DFT results

At the DFT (LDA) level, tetragonal barium tungstate (relaxed from C2/c) shows an energy difference ΔE with respect to the I41/a phase of 0.010 meV atom⁻¹.
According to RPA@r2SCAN, strontium tungstate (P2/c) (remark: doubtful: it includes the strain energy of another functional's geometry) has an energy difference ΔE with respect to the I41/a phase of 62.26 meV atom⁻¹.
At the DFT-r2SCAN level, yttrium niobate (C2/m) shows an energy difference ΔE with respect to the I41/a phase of 110.5 meV atom⁻¹.
At the DFT (LDA) level, CaWO4 (P2/c) shows an energy difference ΔE with respect to the I41/a phase of 0.790 meV atom⁻¹.